Task: estimate the r2SCAN meta-GGA result for Ga5N2PAs2 (space group Cm).
Answer: mean distance from the Ga site to its first shell of neighbours 2.154 Å

Q: What does r2SCAN meta-GGA give for Ca2AuGa3 (space group Cm)?
A: The mean distance from the Ga site to its first shell of neighbours is 2.857 Å.

Q: What does r2SCAN meta-GGA give for Ga4N2PSb (space group Cm)?
A: The mean distance from the Ga site to its first shell of neighbours is 2.091 Å.